Ca$_{2}$P$_{2}$Se$_{6}$ (P2$_{1}$/c, monoclinic), 600 K by DFT-r2SCAN -> median mean free path Λ of thermal energy carriers 8.5 nm, median heat-carrier speed 2.0 km/s, median relaxation time τ of the heat carriers 3.9 ps